Computed values

monoclinic Ba8In2Ga in C2/m, no. 12
functional: r2SCAN
Curie temperature: 146 K
mean field temperature: 197 K
Curie Weiss temperature: 197 K

monoclinic Y2Mn2Ge2C in C2/m, no. 12
functional: r2SCAN+SOC
magnetic anisotropy constant: 0.085 MJ/m³
magnetic anisotropy energy: 0.032 meV per magnetic atom

monoclinic MgCoP4O12 in C2/c, no. 15, T/K = 300
functional: r2SCAN+U
lattice thermal conductivity (a): 2.5 W/(m K)
lattice thermal conductivity (b): 3.1 W/(m K)
lattice thermal conductivity (c): 2.5 W/(m K)

orthorhombic BaHgS2 in Pmc21, no. 26
functional: HSE06+SOC
undoped Seebeck coefficient (a, 900 K): -834 μV/K
undoped Seebeck coefficient (b, 900 K): -916 μV/K
undoped Seebeck coefficient (c, 900 K): -520 μV/K

monoclinic Mg2MnTcN4 in P2, no. 3
functional: r2SCAN shifted to the HSE06 gap
refractive index at 589 nm (along a): 3.34
refractive index at 589 nm (along b): 3.68
refractive index at 589 nm (perpendicular to the ab plane): 3.20

P63/mmc CuS(0001) on P21 Te2O5(001)
functional: r2SCAN+rVV10
remark: this method failed a lab check: work of separation
work of separation: 0.53 J/m²

MnIn4SnS8 in R3m
functional: r2SCAN+SOC
magnetic anisotropy constant: -0.0082 MJ/m³
magnetic anisotropy energy: -0.017 meV per magnetic atom

Ga3PSe3 in Pmn21
functional: r2SCAN
rms displacement at 298 K (Se, a): 0.115 Å
rms displacement at 298 K (Se, b): 0.099 Å
rms displacement at 298 K (Se, c): 0.101 Å

rock-salt PbSe, Se_Pb
functional: DD-RSH-CAM
remark: further charges may be stable
transition level above valence band (0/-2): 0.10 eV
transition level below conduction band (0/-2): 0.42 eV

trigonal FeCoSi in P-3m1, no. 164
functional: r2SCAN
electrons per atom (filled shells, Fe 3d): 6.9
band centre from the Fermi level (filled shells, Fe 3d): -2.79 eV
electrons per atom (filled shells, Co 3d): 8.0
band centre from the Fermi level (filled shells, Co 3d): -2.56 eV
electrons per atom (filled shells, Si 3p): 3.0
band centre from the Fermi level (filled shells, Si 3p): -5.16 eV

wolframite-type ScNbO4 in P2/c, interstitial O
functional: r2SCAN with HSE06 band edges
emission peak if radiative (hole capture at charge -1): 0.98 eV

Cu2NiInS4 in I-42m
functional: r2SCAN+SOC
magnetic anisotropy constant: -0.037 MJ/m³
magnetic anisotropy energy: -0.035 meV per magnetic atom

tetragonal Ti3Mn2Fe in P4/mmm, no. 123
functional: r2SCAN+SOC
orbital moments (spins along c, Mn): 0.011 μB
orbital moments (spins along c, Fe): 0.030 μB
orbital moments (spins along a, Mn): 0.011 μB
orbital moments (spins along a, Fe): 0.030 μB

monoclinic BaPd(SeO3)2 in C2/c, no. 15
functional: r2SCAN
rms displacement along one axis at 298 K (Ba): 0.116 Å
rms displacement along one axis at 298 K (Pd): 0.108 Å
rms displacement along one axis at 298 K (Se): 0.115 Å
rms displacement along one axis at 298 K (O): 0.143 Å

hexagonal SrInAsO in P63mc, no. 186
functional: r2SCAN+SOC
undoped conductivity over relaxation time (600 K): 9.4e-06 ×10¹⁸ per Ω m s

MgIn2GeN4 in I-42m
functional: r2SCAN
powder d: 0.69 pm/V
largest d with pump and harmonic polarised alike: 0.95 pm/V
Miller ratio: 0.005 pm/V